First-principles data

When cubic Co3 N1 Pt1 (space group Pm$\bar{3}$m) (+2% biaxial strain parallel to (001)) is calculated with HSE06, the density of states within about 0.2 eV of the Fermi energy is 0.215 states/eV per atom, the spin polarisation of the electronic states near the Fermi level is -58.02 %, the largest local magnetic moment (spin contribution) is 2.124 μB, the energy relative to the unstrained structure is 4.397 meV/atom and the direction-averaged in-plane stress σ$_{ip}$ (positive for tension) is 3.328 GPa.
When trigonal C1 Ga1 Hf1 Ta1 (space group P$\bar{3}$m1) (+1% biaxial strain parallel to (11$\bar{2}$0)) is calculated with rev-vdW-DF2, the density of states within about 0.2 eV of the Fermi energy is 0.288 states/eV per atom.